PET-OMat-S (machine-learned potential) predicts that Co2AlRu3Cu2 in I4mm (remark: doubtful: the cell and its end members may not have kept one structure) has an energy of mixing from CoRu2Cu and CoAl2Cu in the P4/mmm structure of -52.13 meV/atom.